Relaxed structures from a DFT study of B on C's site at the Si core of the 90° Shockley partial in SiC (F-43m)

They can include metastable forms and reference structures, such as a clean host or a free molecule. Learned potentials proposed many of the starting structures, and made any amorphous part.

The defect in the dipole's cell (BC287Si288, net moment 1 μB), relaxed in r2SCAN:
576
Lattice="15.0888 -15.1411 0.0158 16.9147 15.1411 -0.0209 0 0 12.3218" pbc="T T T"
Si 17.459 -12.282 0.014
C 12.056 -10.419 0.012
C 17.395 -10.395 0.009
Si 13.837 -9.781 0.011
C 8.444 -7.887 0.018
C 13.825 -7.886 0.008
Si 15.609 -7.255 0.007
C 15.646 -5.364 0.005
C 20.928 -5.376 0.006
Si 22.701 -4.783 0.023
Si 6.609 -4.698 0.013
Si 17.432 -4.732 0.003
C 22.754 -2.898 0.024
C 27.848 -2.917 0.009
C 6.543 -2.81 0.01
C 17.538 -2.843 0
Si 2.884 -2.193 0.013
Si 14.031 -2.203 0.001
C 2.622 -0.305 0.032
C 14.279 -0.317 0.001
Si 0.815 0.322 0.005
Si 6.069 0.421 0.029
C 16.27 2.211 -0.003
C 27.269 2.156 0.007
Si 18.074 2.843 -0.006
Si 29.045 2.827 -0.004
Si 12.803 2.89 -0.003
C 18.15 4.733 0.001
C 23.548 4.68 0.03
C 12.856 4.757 0.004
Si 25.352 5.327 0.006
Si 14.623 5.374 0.002
Si 19.948 5.355 0.005
C 9.341 7.246 -0.002
C 14.634 7.253 0.006
C 19.967 7.253 0.003
Si 11.105 7.854 0.02
Si 16.4 7.887 0.001
Si 21.757 7.887 0.008
C 11.083 9.716 0.048
C 16.366 9.774 -0.003
C 21.736 9.787 -0.002
Si 12.83 10.355 0.007
Si 18.132 10.41 -0.006
C 18.037 12.3 -0.013
Si 14.474 12.907 -0.016
Si 10.871 0.494 0.104
Si 23.543 2.755 0.066
Si 24.524 -2.323 0.171
C 25.058 -0.5 0.608
C 26.592 -0.494 1.318
Si 8.728 0.541 1.329
C 13.054 -12.938 1.548
C 20.028 -10.354 1.536
Si 16.506 -9.77 1.549
C 11.133 -7.895 1.55
C 16.492 -7.883 1.546
C 21.776 -7.875 1.539
Si 12.931 -7.259 1.549
Si 18.261 -7.247 1.545
C 12.969 -5.357 1.548
C 18.293 -5.365 1.544
Si 9.381 -4.688 1.523
Si 14.773 -4.732 1.546
Si 20.067 -4.75 1.546
C 20.15 -2.866 1.539
C 9.439 -2.782 1.48
C 14.88 -2.838 1.546
Si 11.331 -2.176 1.528
Si 16.695 -2.204 1.538
C 22.171 -0.38 1.489
C 16.93 -0.318 1.523
Si 13.472 0.329 1.545
Si 18.757 0.312 1.497
Si 30.177 0.31 1.513
C 3.26 2.234 1.537
C 13.631 2.218 1.537
C 18.956 2.2 1.527
C 8.434 2.357 1.502
Si 15.415 2.849 1.537
Si 20.792 2.805 1.533
Si 4.977 2.921 1.524
Si 10.192 2.949 1.537
C 15.49 4.736 1.541
C 20.844 4.709 1.543
C 26.244 4.663 1.541
C 10.218 4.797 1.54
Si 6.695 5.411 1.51
Si 11.986 5.382 1.546
Si 17.271 5.368 1.54
C 17.29 7.259 1.542
Si 13.748 7.873 1.548
Si 19.072 7.892 1.541
C 13.716 9.75 1.55
C 19.045 9.789 1.537
Si 15.466 10.395 1.538
Si 20.828 10.434 1.536
C 15.375 12.28 1.525
Si 17.114 12.93 1.525
C 16.891 14.821 1.519
Si 14.815 -12.297 1.552
C 14.739 -10.407 1.55
Si 11.133 -9.81 1.554
Si 23.547 -7.289 1.551
Si 7.547 -7.236 1.561
C 23.543 -5.442 1.559
C 7.556 -5.306 1.551
Si 25.293 -4.836 1.626
C 3.836 -2.809 1.556
Si 21.925 -2.27 1.554
Si 26.967 -2.329 1.556
Si 5.627 -2.136 1.562
C 11.699 -0.304 1.569
C 5.336 -0.245 1.611
Si 3.483 0.347 1.564
Si 26.27 2.725 1.554
Si 22.653 5.327 1.569
C 11.989 7.244 1.557
C 22.668 7.25 1.551
C 25.265 -2.994 1.716
C 24.383 2.107 1.658
Si 23.92 0.233 1.87
Si 8.609 -2.12 3.031
C 9.109 -0.285 2.965
C 29.281 -0.337 3.013
Si 21.339 0.27 3.018
Si 27.404 0.263 2.965
Si 7.566 2.975 3.038
C 15.715 -12.927 3.091
Si 17.463 -12.284 3.095
C 12.052 -10.427 3.091
C 17.394 -10.399 3.089
Si 13.835 -9.785 3.089
Si 19.147 -9.752 3.085
C 8.444 -7.89 3.099
C 13.825 -7.89 3.087
C 19.131 -7.881 3.085
Si 15.609 -7.256 3.086
Si 20.894 -7.268 3.081
Si 10.242 -7.243 3.09
C 15.647 -5.366 3.084
C 20.904 -5.411 3.085
C 10.266 -5.323 3.082
Si 22.67 -4.842 3.092
Si 12.085 -4.712 3.089
Si 17.432 -4.733 3.083
Si 6.657 -4.639 3.094
C 22.677 -3.017 3.09
C 27.851 -2.903 3.103
C 12.17 -2.81 3.096
C 17.535 -2.845 3.079
C 6.655 -2.667 3.093
Si 2.873 -2.196 3.088
Si 14.023 -2.195 3.088
Si 19.325 -2.221 3.076
C 2.625 -0.305 3.088
C 14.276 -0.309 3.098
C 19.544 -0.333 3.055
Si 0.825 0.323 3.072
Si 10.866 0.349 3.105
Si 16.094 0.325 3.078
C 11.012 2.238 3.066
C 16.277 2.212 3.074
C 21.656 2.157 3.096
C 27.244 2.161 3.066
C 5.817 2.363 3.075
Si 18.082 2.842 3.071
Si 29.034 2.816 3.062
Si 12.786 2.856 3.079
C 12.844 4.736 3.084
C 18.156 4.735 3.078
C 23.545 4.68 3.13
C 7.574 4.821 3.052
Si 25.353 5.324 3.089
Si 9.34 5.406 3.076
Si 14.617 5.364 3.082
Si 19.955 5.358 3.083
C 14.629 7.245 3.086
C 9.339 7.258 3.083
C 19.977 7.264 3.081
Si 11.108 7.85 3.103
Si 16.397 7.883 3.082
Si 21.773 7.905 3.086
C 11.093 9.701 3.13
C 16.363 9.771 3.078
C 21.766 9.829 3.077
Si 12.829 10.359 3.095
Si 18.128 10.407 3.075
C 18.031 12.296 3.066
Si 14.468 12.916 3.057
Si 6.01 0.511 3.215
Si 23.532 2.756 3.187
Si 24.358 -2.346 3.268
C 23.844 -0.512 3.733
Si 8.098 0.515 4.28
C 22.303 -0.5 4.404
C 26.735 -0.381 4.55
C 13.039 -12.942 4.624
Si 14.808 -12.302 4.63
C 14.735 -10.411 4.63
C 20.026 -10.356 4.634
Si 11.152 -9.788 4.632
Si 16.503 -9.773 4.629
C 11.145 -7.883 4.627
C 16.489 -7.886 4.627
C 21.775 -7.87 4.624
Si 12.938 -7.253 4.627
Si 18.258 -7.25 4.624
Si 23.546 -7.278 4.639
Si 7.546 -7.235 4.638
C 12.976 -5.357 4.623
C 18.287 -5.371 4.624
C 23.545 -5.425 4.645
C 7.553 -5.303 4.635
Si 20.06 -4.762 4.623
Si 9.371 -4.673 4.628
Si 14.777 -4.731 4.624
C 20.136 -2.889 4.62
C 3.812 -2.83 4.625
C 14.887 -2.841 4.621
C 9.409 -2.743 4.628
Si 21.907 -2.326 4.612
Si 26.962 -2.272 4.633
Si 16.698 -2.203 4.619
Si 5.581 -2.144 4.629
C 16.932 -0.317 4.615
Si 3.418 0.337 4.647
Si 13.439 0.339 4.647
Si 18.737 0.317 4.6
Si 30.155 0.307 4.572
C 3.251 2.231 4.625
C 13.636 2.221 4.62
C 18.944 2.206 4.615
C 8.433 2.328 4.559
Si 15.421 2.848 4.616
Si 20.773 2.82 4.621
Si 26.34 2.804 4.639
Si 4.973 2.916 4.626
Si 10.191 2.906 4.603
C 15.492 4.736 4.621
C 20.838 4.72 4.627
C 26.28 4.708 4.624
C 10.213 4.771 4.61
Si 6.693 5.413 4.6
Si 11.982 5.373 4.627
Si 17.274 5.366 4.619
C 11.987 7.237 4.639
C 17.29 7.256 4.621
C 22.665 7.258 4.632
Si 13.748 7.868 4.628
Si 19.071 7.887 4.621
C 13.718 9.742 4.629
C 19.04 9.781 4.615
Si 15.465 10.396 4.617
Si 20.819 10.422 4.615
C 15.373 12.286 4.604
Si 17.114 12.931 4.603
C 16.89 14.823 4.585
Si 25.302 -4.824 4.685
C 25.28 -2.973 4.741
Si 11.302 -2.158 4.652
C 5.164 -0.28 4.681
C 11.593 -0.272 4.693
C 24.557 2.141 4.743
Si 22.647 5.34 4.65
Si 24.989 0.259 4.955
C 7.813 -0.287 5.968
Si 21.511 0.261 6.048
Si 8.323 -2.144 6.099
C 19.63 -0.335 6.101
C 29.363 -0.341 6.129
Si 27.569 0.262 6.083
C 21.687 2.159 6.138
C 5.869 2.261 6.148
Si 7.582 2.942 6.108
C 7.574 4.798 6.131
Si 9.341 5.391 6.149
C 18.034 12.298 6.148
Si 14.474 12.907 6.145
C 15.708 -12.927 6.172
Si 17.455 -12.283 6.174
C 12.057 -10.421 6.173
C 17.393 -10.395 6.17
Si 13.838 -9.782 6.172
Si 19.144 -9.736 6.165
C 8.445 -7.884 6.179
C 13.826 -7.886 6.168
C 19.135 -7.863 6.165
Si 15.609 -7.254 6.168
Si 10.245 -7.248 6.166
Si 20.904 -7.246 6.163
C 15.647 -5.363 6.166
C 20.927 -5.374 6.167
C 10.278 -5.336 6.153
Si 22.7 -4.782 6.184
Si 6.604 -4.696 6.174
Si 12.094 -4.72 6.163
Si 17.433 -4.731 6.164
C 22.754 -2.897 6.185
C 27.848 -2.917 6.17
C 6.527 -2.805 6.169
C 12.2 -2.828 6.16
C 17.539 -2.841 6.16
Si 2.879 -2.195 6.174
Si 14.036 -2.198 6.162
Si 19.336 -2.218 6.152
C 2.615 -0.308 6.194
C 14.298 -0.314 6.162
Si 0.811 0.321 6.166
Si 16.093 0.324 6.15
Si 6.043 0.364 6.182
C 16.276 2.213 6.158
C 27.269 2.155 6.168
C 11.073 2.35 6.152
Si 18.077 2.844 6.155
Si 23.543 2.756 6.227
Si 29.046 2.825 6.157
Si 12.824 2.901 6.159
C 18.152 4.735 6.162
C 23.549 4.682 6.191
C 12.867 4.767 6.166
Si 25.352 5.329 6.167
Si 14.629 5.38 6.163
Si 19.949 5.356 6.166
C 9.339 7.246 6.159
C 14.637 7.256 6.167
C 19.967 7.254 6.164
Si 11.104 7.854 6.181
Si 16.402 7.889 6.162
Si 21.757 7.888 6.169
C 11.083 9.716 6.209
C 16.366 9.775 6.158
C 21.734 9.789 6.159
Si 12.829 10.356 6.168
Si 18.131 10.409 6.155
Si 24.525 -2.322 6.332
Si 10.92 0.502 6.288
C 25.058 -0.5 6.769
Si 8.819 0.506 7.306
C 26.592 -0.494 7.479
C 9.415 -2.741 7.612
C 8.447 2.32 7.625
C 13.054 -12.938 7.71
Si 14.815 -12.297 7.714
C 14.739 -10.408 7.712
C 20.027 -10.359 7.691
Si 11.134 -9.811 7.713
Si 16.506 -9.77 7.71
C 11.135 -7.897 7.707
C 16.492 -7.883 7.707
C 21.773 -7.873 7.698
Si 12.933 -7.259 7.709
Si 23.545 -7.288 7.711
Si 7.547 -7.233 7.722
Si 18.261 -7.246 7.706
C 12.971 -5.357 7.707
C 18.292 -5.365 7.704
C 23.543 -5.441 7.72
C 7.554 -5.3 7.71
Si 9.373 -4.669 7.67
Si 14.775 -4.731 7.706
Si 20.067 -4.748 7.707
C 20.149 -2.865 7.701
C 3.829 -2.813 7.719
C 14.882 -2.837 7.707
Si 21.924 -2.269 7.715
Si 26.967 -2.329 7.717
Si 11.34 -2.155 7.684
Si 16.697 -2.203 7.699
Si 5.614 -2.143 7.733
C 22.17 -0.38 7.65
C 11.76 -0.3 7.741
C 16.934 -0.316 7.687
Si 3.478 0.345 7.725
Si 13.501 0.328 7.714
Si 18.759 0.313 7.659
Si 30.177 0.31 7.675
C 3.257 2.231 7.695
C 13.646 2.22 7.7
C 18.957 2.201 7.689
Si 26.27 2.725 7.714
Si 20.793 2.806 7.695
Si 4.975 2.912 7.678
Si 10.197 2.949 7.683
Si 15.423 2.851 7.7
C 15.494 4.738 7.703
C 20.845 4.71 7.705
C 26.245 4.663 7.701
C 10.218 4.798 7.699
Si 22.654 5.328 7.73
Si 6.691 5.413 7.668
Si 11.988 5.383 7.705
Si 17.274 5.37 7.702
C 11.989 7.245 7.718
C 17.291 7.26 7.703
C 22.668 7.252 7.712
Si 13.749 7.874 7.708
Si 19.073 7.892 7.703
C 13.716 9.75 7.711
C 19.044 9.788 7.698
Si 15.466 10.396 7.699
Si 20.825 10.431 7.699
C 15.375 12.281 7.687
Si 17.114 12.93 7.687
C 16.892 14.821 7.683
Si 25.293 -4.836 7.787
C 5.326 -0.255 7.772
C 24.383 2.107 7.819
C 25.265 -2.994 7.877
Si 23.92 0.233 8.031
C 9.105 -0.281 9.007
Si 27.404 0.263 9.126
C 17.395 -10.4 9.25
Si 19.148 -9.753 9.242
C 13.825 -7.89 9.248
C 19.131 -7.882 9.244
Si 15.609 -7.256 9.247
Si 20.895 -7.268 9.242
Si 10.242 -7.243 9.242
C 15.647 -5.366 9.245
C 20.904 -5.411 9.247
C 10.267 -5.324 9.225
Si 12.085 -4.712 9.245
Si 17.432 -4.733 9.244
C 17.535 -2.845 9.241
Si 14.026 -2.194 9.248
Si 19.325 -2.221 9.238
Si 8.612 -2.11 9.189
C 19.544 -0.333 9.218
C 29.281 -0.337 9.174
Si 0.828 0.323 9.236
Si 10.862 0.345 9.236
Si 16.1 0.324 9.246
Si 21.339 0.27 9.18
C 11.012 2.238 9.217
C 16.28 2.212 9.239
C 27.244 2.161 9.227
C 5.814 2.365 9.227
Si 18.083 2.842 9.235
Si 29.034 2.816 9.224
Si 12.785 2.855 9.233
Si 7.568 2.963 9.168
C 12.844 4.736 9.243
C 18.157 4.736 9.24
C 7.574 4.816 9.199
Si 25.353 5.324 9.249
Si 9.339 5.405 9.232
Si 14.617 5.364 9.242
Si 19.955 5.359 9.244
C 14.629 7.245 9.246
C 9.338 7.257 9.243
C 19.978 7.265 9.242
Si 16.397 7.883 9.243
Si 21.774 7.906 9.248
C 16.363 9.771 9.239
C 21.767 9.83 9.238
Si 18.129 10.408 9.237
C 18.032 12.297 9.228
Si 14.468 12.916 9.219
C 15.716 -12.927 9.253
Si 17.465 -12.284 9.256
C 12.052 -10.427 9.251
Si 13.835 -9.785 9.25
C 8.444 -7.89 9.258
Si 22.67 -4.842 9.253
Si 6.659 -4.637 9.257
C 22.677 -3.017 9.251
C 27.851 -2.903 9.265
C 12.172 -2.811 9.251
C 6.657 -2.667 9.256
Si 2.876 -2.196 9.255
C 2.632 -0.305 9.255
C 14.29 -0.309 9.271
C 21.656 2.157 9.258
Si 23.532 2.757 9.348
C 23.545 4.68 9.291
Si 11.108 7.849 9.263
C 11.092 9.701 9.291
Si 12.829 10.359 9.256
Si 24.358 -2.346 9.429
Si 6.013 0.513 9.359
C 23.844 -0.513 9.894
Si 8.117 0.528 10.336
C 22.304 -0.5 10.566
C 26.735 -0.381 10.71
Si 30.156 0.308 10.734
C 8.427 2.345 10.692
Si 10.178 2.909 10.745
C 16.892 14.824 10.748
C 13.04 -12.941 10.786
Si 14.81 -12.302 10.791
C 14.735 -10.411 10.792
C 20.028 -10.351 10.792
Si 11.151 -9.787 10.792
Si 16.504 -9.773 10.79
C 11.143 -7.882 10.785
C 16.489 -7.886 10.788
C 21.778 -7.873 10.783
Si 12.937 -7.253 10.786
Si 18.258 -7.251 10.784
Si 23.547 -7.279 10.799
Si 7.546 -7.237 10.799
C 12.975 -5.357 10.782
C 18.287 -5.372 10.785
C 23.545 -5.425 10.806
C 7.556 -5.309 10.794
Si 20.061 -4.763 10.784
Si 25.302 -4.824 10.846
Si 9.379 -4.689 10.775
Si 14.776 -4.732 10.784
C 20.136 -2.89 10.782
C 3.823 -2.824 10.788
C 9.435 -2.786 10.764
C 14.886 -2.842 10.783
Si 21.907 -2.327 10.773
Si 26.962 -2.272 10.795
Si 11.298 -2.175 10.804
Si 16.697 -2.204 10.781
Si 5.602 -2.136 10.8
C 5.191 -0.266 10.85
C 11.554 -0.278 10.848
C 16.933 -0.318 10.782
Si 3.433 0.341 10.813
Si 13.426 0.338 10.805
Si 18.738 0.316 10.764
C 3.255 2.234 10.786
C 13.623 2.219 10.781
C 18.944 2.206 10.778
Si 15.415 2.846 10.778
Si 20.772 2.82 10.783
Si 26.34 2.804 10.8
Si 4.974 2.925 10.78
C 15.488 4.734 10.782
C 20.838 4.72 10.789
C 26.28 4.708 10.784
C 10.213 4.773 10.768
Si 22.647 5.339 10.811
Si 6.698 5.408 10.755
Si 11.98 5.372 10.785
Si 17.272 5.365 10.781
C 11.987 7.237 10.799
C 17.29 7.256 10.782
C 22.665 7.256 10.793
Si 13.748 7.868 10.788
Si 19.072 7.888 10.782
C 13.718 9.742 10.79
C 19.042 9.783 10.776
Si 15.465 10.396 10.778
Si 20.823 10.426 10.777
C 15.374 12.286 10.765
Si 17.115 12.932 10.765
C 25.279 -2.973 10.902
C 24.557 2.141 10.904
Si 24.989 0.259 11.116
B 7.973 -0.307 12.112
Si 21.511 0.261 12.21
Si 27.569 0.262 12.244
C 15.711 -12.927 12.334
Si 19.146 -9.735 12.326
C 19.136 -7.863 12.326
Si 10.245 -7.251 12.327
Si 20.906 -7.249 12.324
C 10.278 -5.344 12.315
Si 12.093 -4.724 12.323
C 12.197 -2.831 12.321
Si 8.395 -2.206 12.271
Si 19.336 -2.219 12.314
C 19.631 -0.336 12.263
C 29.363 -0.341 12.289
Si 16.084 0.322 12.312
C 21.688 2.158 12.299
C 5.864 2.293 12.312
C 11.033 2.331 12.311
Si 7.588 2.941 12.263
C 7.58 4.798 12.291
Si 9.344 5.392 12.309
